Computed values

Crystal; Case; Functional; Remark; Result
P substituting for Al at the coincidence interface of Al3Sc(111) with two sheets of graphene; substituting on the most compressed Al site, one solute atom per 0.87 nm², matched at 3:16 surface cells, rotated by 30°, graphene strained by 1.8% and 1.8%; r2SCAN+rVV10; "not checked against measurements; an idealized interface, with no sites tried inside the graphene"; bulk-to-segregation-site energy difference for the solute, substitutional in bulk Al3Sc as reference (negative = exothermic segregation) -0.71 eV
Mn on a Sc site at the Σ3 (112)[1-10] symmetric tilt grain boundary of L1_2-ordered Al3Sc; solute on the Sc site 3.5 Å away from the interface plane, boundary area of 1.64 nm² per solute atom; r2SCAN; not checked against measurements; bulk-to-segregation-site energy difference for the solute, substitutional in bulk Al3Sc as reference (negative = exothermic segregation) -0.24 eV
Si-for-Sc substitution at the coincidence-type interphase boundary between (111)-oriented Al3Sc and (0001)-oriented Ti; solute replaces Sc, solute–interface distance 1.3 Å, concentration 1 atom per 0.87 nm², surface meshes matched 1:4, azimuthal rotation 0°, epitaxial strains in Ti of -1.6% and -1.6%; r2SCAN; "not checked against measurements; an idealized interface, with no sites tried inside the Ti"; bulk-to-segregation-site energy difference for the solute, substitutional in bulk Al3Sc as reference (negative = exothermic segregation) -2.00 eV
S substituting for Al at the metastable form of the coincidence interface of Al3Sc(111) with N-terminated wurtzite AlN(000-1); area per solute 1.16 nm², supercell with 4:13 surface cells, rotation angle 13.9°, in-plane strains in AlN of 3.2% and 3.2%; RPBE; "not checked against measurements; an idealized interface, with no sites tried inside the AlN; the clean interface may be only metastable; the solute relaxes over 1 Å off that site"; min E_seg vs. substitutional solute in bulk Al3Sc (E_seg < 0: segregation favored) -1.84 eV